Compound	Symmetry	Theory	Remark	Lowest energy among non-FM spin configurations, referenced to FM [meV per magnetic atom]
CoIr2S5	C2/c	r²SCAN+rVV10	-	21.5
Co4Ni4Pd	I4/mmm	DFT-r2SCAN	-	102
CrGeTi	P-62m	DFT-r2SCAN	-	146
CuFeHf2O6	P21/c	r²SCAN+U	-	-139
F6K4Mg2O6OsTa	I4/mmm	r²SCAN+rVV10	-	-166
FeO6SnTi	P-421m	r²SCAN+U+rVV10	-	-83.2
BiFe4SbO9	Pmc21	r²SCAN+U	-	-188
CrNdO6RuSr	P21	DFT-r2SCAN	4f moments left out	-58
Gd2MoO5	C2/m	DFT-r2SCAN	the magnetic order is undecided	-5
CuTiO2	C2/m	r²SCAN+U	-	-12
NbCr4C2N	R-3m	DFT-r2SCAN	-	-233
Cu2FeGe4Sr4Zn	P3m1	DFT-r2SCAN	-	-105
FeCoRhSbAs4	Cc	r²SCAN+rVV10	-	-63
GeO7W2	C2/c	r²SCAN+U+rVV10	-	-3.4
AsCsMn4S3	Cmcm	DFT-HSE06	-	-314.4
Ca4O5Ti	R-3m	r²SCAN+U	-	-89
Ir2Mn4Pd4Si	I4mm	DFT-r2SCAN	-	-213
O6Re2Tc	P-31m	DFT-r2SCAN	-	-55
FeMgNiSe4Sn	Pm	r²SCAN+rVV10	-	-89
FeSb3Ti5	P63/mcm	DFT-r2SCAN	-	21
Ca3Cr4O8Sr	P4/mmm	r²SCAN+U	-	-343
BiCoO6SbSr	R3	r²SCAN+U	-	-7
Fe10Ni7O24	C2/m	DFT-r2SCAN	-	-260.2
LaNiO2	C2/m	r²SCAN+U	-	-3